Simulation summary

Q: What does r2SCAN give for Sr4SiGeO8 (F222)?
A: The density ρ is 4.411 g cm⁻³, the mean nearest-neighbour distance is 1.926 Å, the a-axis length is 6.496 Å, the unit-cell edge length b is 10.32 Å, the cell length c is 13.01 Å and the mean Ge–neighbor distance (4 nearest neighbors) is 1.761 Å.

Q: What does PET-OMat-S (machine-learned potential) give for As4MgPb2Zn (I-4) (+1.2% uniaxial deformation along [100])?
A: The strain energy per atom is 0.440 meV/atom and the uniaxial stress (tension positive) is 0.392 GPa.

Q: What does PBEsol give for CsF7LuSc (Amm2)?
A: The static ε_r is 9.4.

Q: What does PBEsol give for BaSe2Te (P4mm) (-2% (001) biaxial strain)?
A: The strain energy per atom is 11.55 meV/atom and the ⟨σ_∥⟩ (tension positive) is -3.157 GPa.

Q: What does PET-MAD-S 1.6 (machine-learned potential) give for AgAl2Sc3Se8 (R3m)?
A: The B_0 is 64 GPa.

Task: estimate the PBEsol result for AuGa2La3 (P4/mmm).
Answer: formation energy per atom -0.61 eV per atom

Task: estimate the PBEsol result for LaMg4Sr (F-43m).
Answer: bulk resistivity at room temperature 40.7 μΩ·cm

Q: What does rVV10 give for Se2Te2TiZr (P3m1) (-0.5% uniaxial deformation along [11-20])?
A: The atomic volume is 27.1 Å³ per atom.

Task: estimate the r2SCAN result for Al4CuPtZr2 (Amm2).
Answer: formation energy per atom -0.72 eV per atom

Task: estimate the PET-OMat-S (machine-learned potential) result for CrMoPd8 (P4/m) (remark: not the ground state).
Answer: B_0 163 GPa

Task: estimate the r2SCAN result for ordered Sn0.5Ge0.5 (Imm2) (shear strain of +3.38% between the [010] and [100] directions).
Answer: strain energy per atom 2.810 meV/atom and shear component of the stress tensor 0.921 GPa

Q: What does AM05 give for BaInSr (F-43m)?
A: The density of states within about 0.2 eV of the Fermi energy is 1.314 states/eV per atom and the avg. Fermi velocity v_F is 2.218 10⁵ m/s.

Task: estimate the r2SCAN result for Au2Ca2PSb (P3m1) (under 3 GPa) (remark: without LO-TO splitting).
Answer: highest Γ-point phonon frequency 222 cm⁻¹

Q: What does r2SCAN give for Cu2GeSnY2 (P-6m2)?
A: The lowest ω_opt(Γ) (< 0 if imaginary) is -63.36 cm⁻¹.

Task: estimate the PBEsol result for Ca4Ga2O13Sc4 (I-42m).
Answer: calculated band-gap energy 3.48 eV

Q: What does HSE06 give for Al2Ta (P6/mmm)?
A: The calculated band-gap energy is 0.00 eV.

Task: estimate the N12 result for Ge2HfPd (P4/mmm).
Answer: density of states within about 0.2 eV of the Fermi energy 0.497 states/eV per atom and avg. Fermi velocity v_F 5.682 10⁵ m/s

Q: What does r2SCAN give for CdMgS4Zn2 (Amm2) (remark: without LO-TO splitting)?
A: The highest Γ-point phonon frequency is 348 cm⁻¹.

Q: What does r2SCAN give for Al2Se3TeTl2 (P3m1)?
A: The lowest ω_opt(Γ) (< 0 if imaginary) is 30.62 cm⁻¹.

Q: What does HSE12+SOC give for AgCa6Pt (Amm2) (+2.25% axial strain along [010] at fixed cross-section)?
A: The calculated band-gap energy is 0.00 eV.

Q: What does r2SCAN give for PtV (Pm-3m)?
A: The formation energy per atom is -0.40 eV per atom.

Q: What does MACE-MPA-0 (machine-learned potential) give for CaO8SeZr2 (Cmmm)?
A: The atomic volume is 12.7 Å³ per atom.

Q: What does rVV10 give for SSe2 (C2) (remark: doubtful: it relaxed to a cell whose proportions differ from the given one's by over 8%)?
A: The atomic volume is 25.7 Å³ per atom.

Task: estimate the PET-OMat-S+D3(BJ) (machine-learned potential) result for Hg2Mg2SSe3 (P3m1).
Answer: lowest ω_opt(Γ) (< 0 if imaginary) 20.48 cm⁻¹

Task: estimate the HSE06 result for Cr7Ta (I4/mmm).
Answer: density of states within about 0.2 eV of the Fermi energy 0.438 states/eV per atom

Q: What does PBEsol give for ordered NiS0.5Te0.5 (P-4m2)?
A: The lowest ω_opt(Γ) (< 0 if imaginary) is 49.63 cm⁻¹.

Task: estimate the PBEsol result for BaRhNiGa2 (I-4m2).
Answer: formation energy per atom -0.47 eV per atom

Q: What does PET-MAD-S 1.6+D3(BJ) (machine-learned potential) give for At2Cd (P-3m1)?
A: The atomic volume is 37.5 Å³ per atom.

Task: estimate the PBEsol result for AuHf6Sn (Pm-3).
Answer: formation energy per atom -0.31 eV per atom

Q: What does M08-SO give for ordered WS0.75Se1.25 (P3m1) (-1.2% (0001) biaxial strain)?
A: The calculated E_g (direct) is 3.703 eV.

Task: estimate the HSE06 result for Cl6SnZn (R-3) (remark: without LO-TO splitting).
Answer: highest Γ-point phonon frequency 318 cm⁻¹

Q: What does vdW-DF-cx give for CuTi4 (I4/m)?
A: The atomic volume is 15.6 Å³ per atom.